DFT results

Within WC, IrGe$_2$ (P6/mmm) (remark: doubtful: it includes the strain energy of another functional's geometry) is found to have a ΔE relative to Fm$\bar{3}$m of 755.0 meV atom⁻¹.
Within r2SCAN, dirubidium oxide (Rb$_2$O) (P$\bar{3}$m1) (remark: doubtful: it includes the strain energy of another functional's geometry) is found to have a ΔE relative to Fm$\bar{3}$m of 46.40 meV atom⁻¹.
Ba$_2$AuAs (R3m) was studied in MS2 (remark: doubtful: it includes the strain energy of another functional's geometry), where its ΔE relative to Fm$\bar{3}$m equals 85.88 meV atom⁻¹.
Within B3PW91, Sr$_2$AuSb (Amm2) (remark: doubtful: it includes the strain energy of another functional's geometry) is found to have a ΔE relative to Fm$\bar{3}$m of 37.73 meV atom⁻¹.